| compound | symmetry | functional | result |
|---|---|---|---|
| tungsten ruthenium gallium boride (W2Ru5GaB2) | P4/mbm | r2SCAN meta-GGA | electrons per atom (filled shells, W 5d) 4.6; band centre from the Fermi level (filled shells, W 5d) -3.25 eV; electrons per atom (filled shells, Ru 4d) 7.3; band centre from the Fermi level (filled shells, Ru 4d) -3.38 eV; electrons per atom (filled shells, Ga 4s) 1.0; band centre from the Fermi level (filled shells, Ga 4s) -7.91 eV |
| Ba6N3Se | P21/m | r2SCAN+rVV10 | magnetic moment 0.0 μB/atom |
| vanadium arsenide (V12As7) | P-6 | r2SCAN meta-GGA | volume 14 Å³/atom |
| manganese cobalt ruthenium antimonide (MnCoRuSb) | F-43m | r2SCAN meta-GGA | shear modulus 75.5 GPa; Young's modulus 200 GPa; Poisson ratio 0.32; density 9.79 g/cm³; hydrostatic bulk modulus 187 GPa; universal anisotropy index 1.0 |